According to PBEsol, Nb₆Sn₂As [No. 189] has an electronic density of states near the Fermi level (within about 0.2 eV) of 0.898 states/eV per atom, a Voigt–Reuss–Hill shear modulus of 62.84 GPa, a modulus of elasticity (Hill average) of 167.8 GPa, a c11 of 259.9 GPa, a c12 of 145.1 GPa and a c13 of 121.9 GPa.